{"compound": "SeO2", "space_group": "P42/mbc", "method": "DFT-r2SCAN", "r2SCAN band gap before spin-orbit correction [eV]": 4.05}
{"compound": "Mg2MnPd9", "space_group": "P4/mmm", "method": "DFT-r2SCAN", "volume per atom [A^3/atom]": 15.1}
{"compound": "La4Pd12P", "space_group": "I4mm", "method": "DFT-r2SCAN", "occupation n_5d per La atom": 2.1, "mean energy of the filled lanthanum 5d states measured from the Fermi level [eV]": -3.44, "occupation n_4f per La atom": 0.2, "mean energy of the filled lanthanum 4f states measured from the Fermi level [eV]": -2.98, "occupation n_4d per Pd atom": 9.3, "mean energy of the filled palladium 4d states measured from the Fermi level [eV]": -3.38}
{"compound": "CsHgAsSe3", "space_group": "P21/c", "method": "r²SCAN+rVV10", "n-type DOS effective mass [m_0]": 1.9, "300 K effective density of conduction-band states NC [cm⁻³]": 6.5e+19, "gap to the next-higher conduction band [eV]": 0.00, "mh* [m_0]": 2.1, "mdh* [m_0]": 3.8, "effective density of states in the valence band at 300 K [cm⁻³]": 1.8e+20}
{"compound": "Hf4Zn3Ga", "space_group": "Pmm2", "method": "DFT-r2SCAN", "ρ × λ (worst axis) [×10⁻¹⁶ Ω m²]": 31.1}
{"compound": "TiNb4Te8", "space_group": "P63/mmc", "method": "r²SCAN+rVV10", "orbital-resolved DOS at EF for Ti 3d (eV⁻¹ per Ti atom)": 0.65, "orbital-resolved DOS at EF for Nb 4d (eV⁻¹ per Nb atom)": 0.71, "orbital-resolved DOS at EF for Te 5s (eV⁻¹ per Te atom)": 0.008, "orbital-resolved DOS at EF for Te 5p (eV⁻¹ per Te atom)": 0.10}
{"compound": "Nb6MnAs2", "space_group": "P-62m", "method": "DFT-r2SCAN", "DOS(EF) [per eV per atom]": 0.53}
{"compound": "Cu2PtF6", "space_group": "C2/c", "method": "r²SCAN+U+rVV10", "magnetic moment per atom [μ_B/atom]": 0.19}
{"compound": "Fe4Rh5", "space_group": "I4/mmm", "method": "DFT-r2SCAN", "R at λ = 450 nm [%]": 67, "R at λ = 550 nm [%]": 69, "R at λ = 633 nm [%]": 66, "R at λ = 650 nm [%]": 66}
{"compound": "Zr4CoNi", "space_group": "I422", "method": "DFT-r2SCAN", "logarithmic volume derivative of the magnetic moment": 8.96, "bulk modulus [GPa]": 112}
{"compound": "Sc3Ag4Ge2", "space_group": "P-62m", "method": "DFT-r2SCAN", "average partial charge on scandium by Bader partitioning [e]": 1.59, "average partial charge on silver by Bader partitioning [e]": -0.58, "average partial charge on germanium by Bader partitioning [e]": -1.24}
{"compound": "CsAcW2O7", "space_group": "P4/mmm", "method": "r²SCAN+U", "electric field gradient Vzz at W [×10²¹ V/m²]": 9.06, "tungsten electric field gradient (EFG) asymmetry parameter": 0.00}
{"compound": "Sc3Ru2Ge", "space_group": "P4/mmm", "method": "DFT-r2SCAN", "orbital-resolved DOS at EF for Sc 3d (eV⁻¹ per Sc atom)": 0.32, "orbital-resolved DOS at EF for Ru 4d (eV⁻¹ per Ru atom)": 0.26, "orbital-resolved DOS at EF for Ge 4s (eV⁻¹ per Ge atom)": 0.013, "orbital-resolved DOS at EF for Ge 4p (eV⁻¹ per Ge atom)": 0.22}
{"compound": "Sc3Cu4Ge4", "space_group": "Immm", "method": "DFT-r2SCAN", "L* value": 76, "colour parameter a*": 0.00, "b* value": 0.00, "CIELAB chroma C*": 1}
{"compound": "BiIr2O6", "space_group": "P-31m", "method": "DFT-r2SCAN", "modulus of the oxygen nuclear quadrupole coupling e²Qq/h [MHz]": 5.07, "highest pure quadrupole resonance frequency of oxygen [MHz]": 1.51}
{"compound": "HfTa3V8", "space_group": "P3m1", "method": "DFT-r2SCAN", "avg. Bader vol. (Hf) [Å³]": 14.9, "avg. Bader vol. (Ta) [Å³]": 18.7, "avg. Bader vol. (V) [Å³]": 13.9}